Relaxed structures from a DFT study of Ni on In's site at the In core of the 30° Shockley partial in InP (F-43m)

They can include metastable forms and reference structures, such as a clean host or a free molecule. Learned potentials proposed many of the starting structures, and made any amorphous part.

The defect in the dipole's cell (In287NiP288, net moment 1 μB), relaxed in r2SCAN:
576
Lattice="22.3452 -20.4671 0.9988 21.172 20.4671 -0.9253 0 0 16.707" pbc="T T T"
P 13.005 9.795 -0.403
In 27.55 7.218 -0.251
P 27.514 9.774 -0.259
In 15.433 10.64 -0.276
In 29.913 10.632 -0.35
P 15.465 13.201 -0.256
In 17.969 3.84 -0.15
P 17.894 6.392 -0.224
P 25.143 6.375 -0.19
In 20.314 7.23 -0.188
P 20.284 9.786 -0.208
In 22.698 10.63 -0.204
P 22.698 13.186 -0.169
In 17.889 14.05 -0.179
In 25.105 14.035 -0.204
P 22.812 2.968 -0.1
In 25.219 3.82 -0.125
P 17.961 16.607 -0.092
P 25.129 16.59 -0.123
In 20.385 17.471 -0.067
In 15.861 0.443 0.037
In 22.948 0.415 0.035
P 13.524 -0.481 0.139
P 27.924 -0.409 0.075
In 30.371 0.473 0.054
In 20.707 -2.983 0.176
In 13.55 -3.037 0.292
In 28.025 -2.962 0.262
P 30.533 -7.213 0.4
P 32.966 -3.702 0.402
In 11.178 -6.573 0.479
In 32.945 -6.286 0.501
P 11.228 -4.056 0.49
P 8.74 -7.292 0.613
In 6.348 -3.011 0.732
In 35.397 -2.831 0.826
P 6.392 -0.446 0.868
In 4.057 0.468 0.986
P 42.96 -0.438 1.087
In 40.565 0.426 1.147
P 35.474 -0.274 1.208
P 4.408 3.004 1.238
In 6.859 3.834 1.302
P 6.923 6.392 1.42
In 35.884 3.847 1.504
P 35.961 6.407 1.548
P 9.976 -0.641 1.628
In 9.36 7.21 1.618
P 11.893 2.922 1.718
In 31.152 7.276 1.688
P 31.133 9.822 1.722
In 11.796 10.681 1.666
P 33.578 2.819 1.769
In 14.303 3.829 1.848
P 14.245 6.386 1.766
P 28.761 6.392 1.832
P 16.652 9.793 1.824
In 26.312 10.626 1.837
In 28.813 3.833 1.899
P 21.524 6.379 1.909
In 16.669 7.235 1.855
In 23.936 7.224 1.898
P 23.904 9.78 1.882
In 19.074 10.637 1.88
P 19.091 13.195 1.913
P 26.306 13.182 1.87
In 21.506 14.046 1.929
P 19.184 2.977 1.96
P 26.419 2.971 1.97
In 21.597 3.823 1.977
P 21.565 16.604 2.018
In 23.976 17.468 1.993
P 24.181 -0.441 2.12
In 12.244 0.41 2.142
In 19.351 0.428 2.141
In 26.58 0.418 2.083
Ni 33.567 0.59 2.087
In 21.944 -16.614 2.236
P 16.949 -0.427 2.188
P 19.541 -17.481 2.277
P 22.013 -14.055 2.328
In 24.427 -13.201 2.336
In 21.997 -6.392 2.341
P 21.933 -3.836 2.268
In 17.104 -2.981 2.3
In 24.348 -2.992 2.279
P 31.565 -0.266 2.279
In 17.191 -13.21 2.387
P 17.199 -10.651 2.42
P 24.456 -10.64 2.371
In 19.606 -9.798 2.371
In 26.877 -9.787 2.418
P 19.584 -7.24 2.356
P 26.88 -7.222 2.392
In 14.753 -6.408 2.444
P 14.71 -3.85 2.406
P 29.289 -3.78 2.379
In 29.305 -6.351 2.468
In 9.963 -3.107 2.473
In 31.717 -2.846 2.458
P 31.729 -10.68 2.565
In 12.376 -9.826 2.558
P 12.358 -7.274 2.603
P 34.162 -7.211 2.603
In 7.536 -6.444 2.711
In 36.592 -6.373 2.808
P 7.561 -3.891 2.771
In 7.824 0.428 2.799
P 36.647 -3.81 2.876
In 39.095 -2.992 2.996
P 2.969 -0.438 3.094
P 39.316 -0.44 3.195
In 0.578 0.437 3.151
In 36.918 0.424 3.21
P 8.136 2.929 3.374
P 37.127 2.977 3.541
In 34.769 7.257 3.644
In 10.594 3.727 3.745
In 32.36 3.945 3.707
P 10.586 6.312 3.729
P 32.347 6.477 3.768
In 13.002 7.218 3.837
P 13.005 9.793 3.775
In 29.93 10.644 3.826
In 27.554 7.239 3.92
P 27.523 9.794 3.918
In 15.428 10.652 3.899
P 15.448 13.219 3.913
P 15.527 2.972 3.974
P 29.998 2.99 3.989
In 17.955 3.82 4.034
P 17.888 6.378 3.956
P 25.15 6.38 3.986
In 20.308 7.225 3.992
P 20.286 9.783 3.969
In 22.701 10.634 3.975
P 22.715 13.194 4.008
In 25.125 14.05 3.974
In 17.877 14.053 3.999
P 22.812 2.971 4.075
In 25.213 3.823 4.052
P 17.936 16.611 4.091
P 25.191 16.612 4.053
In 20.359 17.468 4.112
P 27.68 -0.464 4.229
P 20.585 -0.437 4.215
In 15.663 0.426 4.24
In 22.981 0.42 4.202
In 30.028 0.421 4.186
P 23.132 -17.473 4.326
In 25.551 -16.612 4.334
In 18.339 -16.62 4.373
P 25.629 -14.054 4.43
In 20.799 -13.205 4.42
P 23.21 -7.242 4.437
In 18.378 -6.397 4.447
P 18.32 -3.842 4.381
P 25.567 -3.847 4.388
In 20.722 -2.99 4.351
In 27.988 -3.001 4.434
P 13.223 -0.437 4.368
P 18.393 -14.06 4.462
In 28.053 -13.207 4.499
P 20.814 -10.646 4.458
P 28.091 -10.644 4.518
In 15.999 -9.807 4.517
In 23.229 -9.799 4.455
P 15.975 -7.253 4.514
In 25.63 -6.402 4.467
In 13.477 -2.989 4.474
P 13.6 -10.666 4.612
In 30.517 -9.794 4.632
P 30.531 -7.221 4.576
P 32.992 -3.753 4.573
In 11.116 -6.366 4.666
In 32.952 -6.33 4.672
P 11.059 -3.772 4.684
P 8.735 -7.267 4.791
In 6.436 -3.003 4.902
In 33.449 0.638 4.916
In 35.443 -2.973 4.979
P 6.737 -0.442 4.993
In 4.29 0.426 5.129
P 35.712 -0.434 5.308
P 42.852 -0.437 5.271
In 40.453 0.432 5.329
P 4.446 2.981 5.405
In 6.884 3.816 5.459
In 35.933 3.876 5.622
P 6.933 6.379 5.583
P 35.964 6.427 5.721
P 33.537 3.055 5.768
In 9.364 7.208 5.787
In 11.796 10.674 5.846
P 11.844 2.887 5.927
P 14.231 6.363 5.949
In 31.149 7.265 5.884
P 31.134 9.814 5.903
In 14.276 3.798 6.038
P 28.751 6.404 6.01
In 16.658 7.224 6.029
P 16.646 9.787 5.994
In 26.311 10.619 6.017
P 19.191 2.976 6.136
In 28.793 3.852 6.054
P 21.527 6.377 6.086
In 23.939 7.221 6.075
P 23.903 9.777 6.061
In 19.07 10.632 6.054
P 19.091 13.192 6.081
P 26.299 13.174 6.055
In 21.507 14.047 6.1
In 23.981 17.477 6.149
P 31.443 -0.389 6.194
P 26.406 2.971 6.151
In 21.603 3.822 6.157
P 21.57 16.606 6.18
P 16.971 -0.436 6.286
P 24.137 -0.448 6.324
In 19.367 0.426 6.278
In 26.522 0.419 6.315
In 21.922 -16.616 6.419
P 19.513 -17.481 6.459
P 21.998 -14.058 6.505
In 24.413 -13.2 6.515
P 24.445 -10.643 6.547
P 19.58 -7.241 6.541
In 21.992 -6.397 6.522
P 14.711 -3.86 6.533
P 21.925 -3.841 6.454
P 29.256 -3.819 6.548
In 17.103 -2.99 6.456
In 24.339 -2.998 6.462
In 17.196 -13.2 6.561
P 17.198 -10.644 6.603
In 19.607 -9.798 6.552
In 26.868 -9.798 6.599
P 26.865 -7.238 6.567
In 14.758 -6.417 6.601
In 29.289 -6.381 6.647
In 31.679 -2.918 6.585
In 12.107 0.402 6.565
P 31.728 -10.684 6.738
In 12.375 -9.834 6.694
P 12.361 -7.284 6.692
P 34.161 -7.221 6.788
In 7.53 -6.459 6.901
In 9.929 -3.106 6.914
In 36.59 -6.384 7.002
P 7.53 -3.911 6.993
P 36.634 -3.82 7.098
In 39.075 -2.982 7.182
P 2.993 -0.427 7.178
In 7.682 0.444 7.227
In 0.592 0.435 7.256
P 39.217 -0.421 7.399
In 36.8 0.47 7.499
P 8.091 2.964 7.577
P 9.934 -0.632 7.74
P 37.065 3.013 7.724
In 34.76 7.268 7.825
In 10.562 3.746 7.942
In 32.367 3.843 7.913
P 10.575 6.325 7.909
P 32.363 6.408 7.939
In 12.997 7.22 8.015
P 13.005 9.792 7.954
In 29.917 10.625 8.005
P 15.558 2.978 8.149
P 29.989 2.998 8.139
P 17.895 6.393 8.131
In 27.549 7.222 8.112
P 20.284 9.786 8.147
P 27.515 9.776 8.1
In 15.432 10.642 8.075
P 15.46 13.206 8.092
In 17.972 3.84 8.208
In 25.216 3.819 8.241
P 25.144 6.374 8.169
In 20.316 7.23 8.169
In 22.699 10.629 8.153
P 22.698 13.186 8.186
In 25.105 14.034 8.152
In 17.885 14.052 8.169
P 25.129 16.59 8.232
In 30.184 0.458 8.255
P 22.811 2.967 8.261
P 17.955 16.611 8.253
In 20.38 17.475 8.281
P 20.535 -0.433 8.407
P 27.79 -0.437 8.37
In 15.865 0.443 8.395
In 22.94 0.413 8.403
P 23.137 -17.477 8.489
In 25.559 -16.616 8.492
In 20.703 -2.986 8.53
P 13.526 -0.481 8.495
In 18.307 -16.623 8.553
P 18.384 -14.063 8.639
P 25.63 -14.059 8.595
In 20.792 -13.209 8.6
P 20.815 -10.65 8.635
In 23.228 -9.801 8.634
P 23.214 -7.243 8.614
In 18.363 -6.392 8.627
In 25.632 -6.397 8.644
P 18.295 -3.834 8.561
P 25.575 -3.841 8.563
In 13.551 -3.038 8.646
In 27.995 -2.983 8.606
In 28.059 -13.223 8.667
P 28.091 -10.658 8.693
In 15.983 -9.801 8.697
P 15.955 -7.243 8.696
P 32.967 -3.743 8.737
P 13.574 -10.64 8.79
In 30.516 -9.804 8.809
P 30.527 -7.231 8.754
In 11.18 -6.575 8.833
In 32.945 -6.323 8.846
P 11.229 -4.057 8.845
P 8.742 -7.298 8.968
In 6.348 -3.013 9.088
In 35.409 -2.925 9.187
P 6.391 -0.447 9.221
In 4.055 0.466 9.336
P 42.92 -0.431 9.423
In 40.513 0.427 9.465
P 35.598 -0.39 9.587
P 4.407 3.001 9.592
In 6.859 3.833 9.656
P 6.921 6.389 9.774
In 35.915 3.884 9.851
P 35.967 6.434 9.899
P 9.976 -0.642 9.983
P 33.514 3.111 10.031
In 9.359 7.207 9.973
In 31.162 7.255 10.043
In 11.793 10.677 10.024
P 11.893 2.922 10.073
P 14.243 6.387 10.123
P 31.139 9.806 10.075
In 14.303 3.829 10.203
P 28.769 6.379 10.188
In 16.668 7.237 10.208
P 16.649 9.797 10.177
P 23.906 9.778 10.239
In 19.071 10.64 10.232
In 26.316 10.623 10.197
P 26.307 13.18 10.226
P 19.189 2.978 10.319
P 26.435 2.966 10.33
In 21.604 3.822 10.341
In 28.835 3.82 10.266
P 21.528 6.378 10.266
In 23.942 7.221 10.26
P 19.086 13.199 10.263
In 21.502 14.049 10.281
In 23.972 17.47 10.344
P 31.257 -0.455 10.38
P 21.56 16.608 10.368
P 16.955 -0.426 10.547
P 24.189 -0.441 10.485
In 12.244 0.409 10.497
In 19.359 0.428 10.506
In 26.592 0.413 10.461
P 19.512 -17.483 10.622
In 21.923 -16.622 10.585
P 21.931 -3.836 10.623
In 24.345 -2.993 10.636
P 22 -14.064 10.679
In 17.198 -13.196 10.74
In 24.416 -13.213 10.689
P 24.442 -10.654 10.724
In 19.609 -9.795 10.725
P 19.584 -7.238 10.71
P 26.855 -7.25 10.744
In 21.996 -6.392 10.695
P 29.231 -3.842 10.725
In 17.106 -2.981 10.656
In 33.509 0.65 10.699
P 17.201 -10.641 10.773
In 26.863 -9.809 10.772
In 14.754 -6.408 10.798
In 29.276 -6.398 10.822
P 14.712 -3.85 10.761
In 9.964 -3.109 10.827
In 31.651 -2.955 10.768
P 31.726 -10.684 10.92
In 12.379 -9.83 10.913
P 12.36 -7.278 10.957
P 34.16 -7.215 10.963
In 7.539 -6.451 11.068
P 7.562 -3.896 11.126
In 36.595 -6.393 11.174
In 7.822 0.428 11.152
P 36.653 -3.835 11.255
In 39.099 -3.005 11.353
P 2.957 -0.436 11.44
In 0.562 0.436 11.487
P 39.364 -0.457 11.56
In 36.977 0.381 11.655
P 8.136 2.928 11.728
P 37.096 2.962 11.899
In 34.781 7.262 12.012
In 10.593 3.727 12.099
P 10.584 6.312 12.084
P 32.355 6.501 12.147
P 13.002 9.796 12.134
In 32.391 3.973 12.168
In 13 7.221 12.193
In 29.94 10.626 12.186
P 15.527 2.972 12.328
P 30.047 2.963 12.341
P 17.887 6.38 12.308
P 25.163 6.373 12.344
In 20.307 7.227 12.345
In 27.571 7.226 12.285
P 20.284 9.786 12.321
P 27.531 9.783 12.275
In 15.428 10.649 12.257
In 22.7 10.636 12.327
P 15.448 13.213 12.281
In 25.123 14.052 12.326
P 22.832 2.97 12.436
In 17.954 3.822 12.387
In 25.239 3.815 12.419
P 22.712 13.196 12.359
In 17.876 14.048 12.356
P 25.188 16.615 12.404
In 30.143 0.389 12.532
P 17.938 16.605 12.451
In 20.359 17.468 12.467
P 27.753 -0.453 12.591
P 20.609 -0.431 12.579
In 15.662 0.426 12.594
In 23.013 0.419 12.579
P 23.122 -17.474 12.671
In 18.314 -16.628 12.728
In 25.545 -16.613 12.684
P 18.325 -3.837 12.737
P 25.569 -3.845 12.743
In 20.729 -2.985 12.709
P 13.222 -0.438 12.722
P 18.389 -14.064 12.815
P 25.626 -14.056 12.782
In 20.796 -13.208 12.775
P 20.813 -10.648 12.812
In 23.227 -9.799 12.809
P 23.209 -7.241 12.791
In 18.382 -6.393 12.803
In 25.629 -6.4 12.822
In 13.477 -2.99 12.828
In 27.99 -2.997 12.792
In 28.051 -13.209 12.853
P 28.091 -10.646 12.872
In 16.004 -9.801 12.874
P 15.979 -7.248 12.869
P 30.533 -7.22 12.929
P 32.988 -3.723 12.914
P 13.606 -10.661 12.969
In 30.518 -9.793 12.988
In 11.116 -6.37 13.02
In 32.952 -6.305 13.023
P 11.059 -3.776 13.038
P 8.74 -7.281 13.146
In 6.433 -3.003 13.253
P 6.731 -0.441 13.344
In 35.461 -2.963 13.36
In 4.283 0.428 13.477
In 33.616 0.644 13.508
P 42.876 -0.44 13.627
In 40.485 0.433 13.699
P 35.869 -0.469 13.801
P 4.443 2.983 13.755
In 6.882 3.818 13.812
P 6.933 6.382 13.937
In 35.964 3.885 14.02
P 35.983 6.438 14.086
In 9.364 7.212 14.142
P 33.579 3.095 14.229
In 11.792 10.691 14.201
P 11.842 2.887 14.28
P 14.23 6.364 14.302
In 31.166 7.248 14.278
P 16.647 9.784 14.35
P 31.14 9.802 14.271
In 14.274 3.798 14.39
In 28.853 3.818 14.425
P 21.528 6.379 14.436
P 28.771 6.378 14.371
In 16.657 7.223 14.383
In 23.941 7.221 14.424
P 23.903 9.778 14.411
In 19.07 10.632 14.407
In 26.312 10.619 14.367
P 19.092 13.191 14.437
P 26.299 13.174 14.405
P 19.192 2.978 14.487
P 26.449 2.967 14.515
In 21.605 3.824 14.507
In 21.507 14.047 14.453
P 21.571 16.605 14.534
In 23.981 17.478 14.502
P 16.973 -0.436 14.639
P 31.507 -0.363 14.615
In 19.368 0.427 14.63
P 24.211 -0.433 14.695
In 26.624 0.416 14.701
P 19.51 -17.477 14.808
In 21.919 -16.614 14.768
P 21.939 -3.831 14.811
In 17.104 -2.989 14.81
In 24.355 -2.987 14.822
P 22.001 -14.056 14.858
In 17.21 -13.19 14.919
In 24.414 -13.197 14.868
P 24.448 -10.639 14.901
In 19.615 -9.789 14.907
P 19.588 -7.232 14.896
P 26.87 -7.231 14.921
In 22.001 -6.387 14.878
P 14.712 -3.86 14.887
P 29.268 -3.808 14.9
In 31.69 -2.895 14.949
In 12.103 0.402 14.917
P 17.208 -10.634 14.959
In 26.87 -9.792 14.952
P 12.362 -7.285 15.048
In 14.759 -6.416 14.956
In 29.294 -6.37 14.997
P 31.729 -10.678 15.095
In 12.378 -9.835 15.051
P 34.154 -7.199 15.146
In 7.53 -6.46 15.25
P 7.529 -3.911 15.343
In 9.927 -3.106 15.266
In 36.589 -6.379 15.371
P 36.635 -3.821 15.48
In 39.079 -2.986 15.545
P 3.001 -0.426 15.534
In 0.604 0.438 15.616
In 7.679 0.445 15.578
P 39.312 -0.437 15.791
In 36.918 0.453 15.949
P 8.09 2.965 15.929
P 9.931 -0.631 16.091
P 37.11 3.01 16.104
In 34.766 7.271 16.189
In 10.56 3.747 16.295
P 10.575 6.326 16.262
P 32.383 6.383 16.34
In 32.454 3.805 16.41
In 12.996 7.222 16.367
P 15.556 2.977 16.5
P 30.043 2.999 16.533
P 23.14 -17.472 16.839
In 25.562 -16.612 16.843
P 20.542 -0.431 16.754
In 18.332 -16.614 16.92
P 25.634 -14.054 16.948
P 18.299 -3.832 16.915
P 25.602 -3.822 16.921
P 18.398 -14.055 16.996
In 20.804 -13.2 16.957
In 28.062 -13.216 17.02
P 20.825 -10.641 16.99
P 28.095 -10.649 17.047
In 23.238 -9.789 16.989
P 23.227 -7.231 16.969
In 18.365 -6.39 16.981
In 25.647 -6.381 16.999
P 13.578 -10.638 17.147
In 15.987 -9.8 17.052
P 15.957 -7.241 17.05
In 30.52 -9.789 17.164
